When Si substituting for Ga in ScGaAl2O6 (R3) (1 in 4) is calculated with LDA (remark: doubtful), the total spin magnetic moment of the cell is 0.000 μ_B and the maximum local spin moment is 0.000 μ_B. We ran PBE+D3(BJ) on C substituting for N in Li2PNO2 (Cmc21) (25% C) and found that its total spin magnetic moment of the cell is 1 μ_B and its maximum local spin moment is 0.362 μ_B. When nitrogen-site carbon (C$_{\mathrm{N}}$) (site 2 of 4) in Al2 N4 Nb1 O2 Ta1 (P1, No. 1) (25% C) is calculated with PW91, the total spin magnetic moment of the cell is 1 μ_B and the maximum local spin moment is 0.325 μ_B. We ran vdW-DF2 on aluminum-site iron (Fe$_{\mathrm{Al}}$) (site 2 of 3) in Al3 As5 In3 P1 (P3m1, No. 156) (1 in 9) (remark: doubtful: the moment doesn't fit the electron count, so bands are partly filled on this k-mesh) and found that its total spin magnetic moment of the cell is 4.556 μ_B and its maximum local spin moment is 3.490 μ_B. When silicon-site antimony (Sb$_{\mathrm{Si}}$) (site 3 of 5) in Si5 Sn1 (P3m1, No. 156) (1 in 20) is calculated with PBE (remark: doubtful), the total spin magnetic moment of the cell is 0.323 μ_B and the maximum local spin moment is 0.008 μ_B. When a neutral Al vacancy (site 3 of 6) in GaAl3As4 (Pm) (32-atom cell) is calculated with PBE (remark: doubtful), the total spin magnetic moment of the cell is 0.001 μ_B and the maximum local spin moment is 0.000 μ_B. When tellurium-site bismuth (Bi$_{\mathrm{Te}}$) (site 1 of 3) in Cd4 Se1 Te3 (P3m1, No. 156) (1 in 12) is calculated with PBE (remark: doubtful: the moment doesn't fit the electron count, so bands are partly filled on this k-mesh), the total spin magnetic moment of the cell is 0.556 μ_B and the maximum local spin moment is 0.116 μ_B. We ran PBE on Sn substituting for Al (site 1 of 2) in AlF3 (Cmcm) (1 in 6) and found that its total spin magnetic moment of the cell is 1 μ_B. We ran PBEsol+U on oxygen-site nitrogen (N$_{\mathrm{O}}$) in Ba2 O6 Ti1 Zr1 (Fm$\bar{3}$m, No. 225) (16.7% N) and found that its total spin magnetic moment of the cell is 1 μ_B and its maximum local spin moment is 0.594 μ_B. When sulfur-site bismuth (Bi$_{\mathrm{S}}$) in 2H-moly disulfide (1 in 16) is calculated with r2SCAN, the total spin magnetic moment of the cell is 0.989 μ_B and the maximum local spin moment is 0.164 μ_B. When Te substituting for Br in LiBr (I4/mmm) (under +2% of biaxial strain in the (001) plane, 1 in 16) is calculated with PBE, the total spin magnetic moment of the cell is 1 μ_B and the maximum local spin moment is 0.305 μ_B. When nitrogen-site oxygen (O$_{\mathrm{N}}$) (site 5 of 8) in Ge5 N8 Si1 (Pm, No. 6) (1 in 16) is calculated with r2SCAN (remark: doubtful), the total spin magnetic moment of the cell is 0.111 μ_B and the maximum local spin moment is 0.012 μ_B.